A two-dimensional structure of monoclinic ZnSn5O6 (Pm) (1L nanosheet) was studied in r2SCAN (remark: doubtful: it includes the strain energy of another functional's geometry), where its ΔE_f equals -1.3 eV per atom. The (010) surface of CaMgSi (Pnma) (8.8 Å film) was studied in PBEsol, where its ionisation energy equals 3.3 eV. Within TPSS, a neutral oxygen interstitial defect (O_i) in rhombohedral RhRu (R-3m) (Ru-rich environment, 32 atoms per supercell) (remark: doubtful: it includes the strain energy of another functional's geometry) is found to have an E_form of 1.3 eV. Within BLYP, the bcc Li (110) surface (7.3 Å thin film) is found to have a DOS within ~0.2 eV of E_F of 0.534 states/eV per atom.